First-principles data

* hafnium(IV) silicate (HfSiO$_4$) (space group Cmmm, No. 65), (010) slab, 6.6 Å film: DFT (PBE) surface energy σ 0.9 J m-2
* Ti4CdAlC2 (space group P-6m2), (11-20) surface, 6.1 Å film: PET-OMat-S (machine-learned potential) surface energy σ 2.1 J m-2
* Pd$_2$TeS$_3$(001) slab (space group P2$_1$, No. 4), 12.4 Å film: DFT (PBE) (remark: doubtful: the cells may differ in a second way, such as a distortion that only some of them made, so their differences needn't come from the stated change) surface energy σ -0.2 J m-2
* W$_2$AlSi$_3$(110) slab (space group P4mm, No. 99), 9.1 Å film: DFT (PBE) surface energy σ 2.2 J m-2
* W$_4$Ag(110) slab (space group I4/mmm, No. 139), 6.8 Å film: DFT (PBEsol) surface energy σ 2.8 J m-2
* MgCdS$_2$(110) slab (space group P4/mmm, No. 123), 15.9 Å film: DFT (PBEsol) surface energy σ 0.4 J m-2
* GeCSi6 (space group Cm), (010) surface, 9.1 Å film: DFT (PBEsol) surface energy σ 1.2 J m-2
* rock-salt scandium(III) nitride(001) slab, 11.3 Å film: DFT (PBEsol) (remark: doubtful: it includes the strain energy of another functional's geometry) surface energy σ 1.4 J m-2
* zinc-blende gallium mononitride(110) slab, 6.4 Å film: DFT (LDA) (remark: doubtful: it includes the strain energy of another functional's geometry) surface energy σ 2.4 J m-2
* chalcopyrite copper indium disulfide(110) slab, 9.9 Å film: SevenNet-l3i5+D3(BJ) (machine-learned potential) surface energy σ 0.7 J m-2
* Sr$_2$PdO$_3$(100) slab (space group Immm, No. 71), 3.6 Å film: DFT (r2SCAN) (remark: doubtful: it includes the strain energy of another functional's geometry) surface energy σ 0.9 J m-2
* BiCuSeO(100) slab (space group P4/nmm, No. 129), 4.0 Å film: DFT (PBE) surface energy σ 0.3 J m-2
* Ir$_2$SbAsS$_2$(001) slab (space group P2$_1$, No. 4), 11.8 Å film: DFT (PBEsol) surface energy σ 1.4 J m-2
* rhombohedral cesium trichlorogermanate(11$\bar{2}$0) slab, 7.7 Å film: DFT (PBEsol) (remark: doubtful: it includes the strain energy of another functional's geometry) surface energy σ 0.1 J m-2
* Ni3In2Sb2 (space group C2/m), (001) surface, 5.1 Å film: PET-OMat-S (machine-learned potential) surface energy σ 0.8 J m-2
* Cu$_3$Al$_4$(100) slab (space group C2/m, No. 12), 17.4 Å film: DFT (PBE) surface energy σ 1.0 J m-2
* BeSiP$_2$(11$\bar{2}$0) slab (space group R3m, No. 160), 10.8 Å film: DFT (PBEsol) surface energy σ 1.1 J m-2
* TaNbP$_4$(010) slab (space group Cm, No. 8), 9.7 Å film: DFT (PBEsol) surface energy σ 2.1 J m-2
* silver bismuth sulphide (AgBiS$_2$) (space group R$\bar{3}$m, No. 166), (11$\bar{2}$0) slab, 8.1 Å film: DFT (LDA) surface energy σ 0.7 J m-2
* CoPd(11$\bar{2}$0) slab (space group R$\bar{3}$m, No. 166), 9.4 Å film: optB86b-vdW (remark: doubtful: it includes the strain energy of another functional's geometry) surface energy σ 2.1 J m-2
* copper silver sulfide (AgCuS) (space group Cmcm, No. 63), (010) slab, 6.7 Å film: SevenNet-l3i5 (machine-learned potential) surface energy σ 0.3 J m-2
* In3As2Sb (space group P3m1), (11-20) surface, 8.8 Å film: MACE-MPA-0 (machine-learned potential) surface energy σ 0.4 J m-2
* hexagonal ferrous telluride(10$\bar{1}$0) slab, 10.7 Å film: DFT (LDA) (remark: doubtful: it includes the strain energy of another functional's geometry) surface energy σ 1.0 J m-2
* w-indium mononitride(11$\bar{2}$0) slab, 3.5 Å film: DFT (PBEsol) surface energy σ 1.2 J m-2
* WMoSi4 (space group C2/m), (110) surface, 11.9 Å film: MACE-MPA-0 (machine-learned potential) surface energy σ 2.3 J m-2
* orthorhombic molybdenum nickel boride(010) slab, 6.7 Å film: DFT (LDA) surface energy σ 3.6 J m-2
* V$_2$CSi(11$\bar{2}$0) slab (space group R$\bar{3}$m, No. 166), 4.3 Å film: DFT (r2SCAN) surface energy σ 2.3 J m-2
* ThGeTe (space group I4/mmm), (100) surface, 4.2 Å film: PET-MAD-S 1.6 (machine-learned potential) (remark: doubtful: the cells may differ in a second way, such as a distortion that only some of them made, so their differences needn't come from the stated change) surface energy σ 0.9 J m-2
* Y2O3 (space group R-3c), (0001) surface, 10.1 Å film: DFT (LDA) (remark: doubtful: it includes the strain energy of another functional's geometry) surface energy σ 1.7 J m-2; vs experimental value: Y2O3 (cubic, Ia-3): mean surface energy 1.66 J/m² (surface enthalpy)
* α-quartz silicon(IV) oxide(10$\bar{1}$0) slab (space group P3$_1$21, No. 152), 15.9 Å film: DFT (PBE) surface energy σ 2.4 J m-2; vs experimental value: surface energy 1.03 J/m² (quartz, (10-10) face)
* InAlO$_3$(010) slab (space group Cc, No. 9), 12.3 Å film: SevenNet-l3i5 (machine-learned potential) surface energy σ 1.2 J m-2
* B2 ruthenium monoaluminide(110) slab (space group Pm$\bar{3}$m, No. 221), 6.4 Å film: r2SCAN+D3(BJ)+SOC (remark: doubtful: it includes the strain energy of another functional's geometry) surface energy σ 2.8 J m-2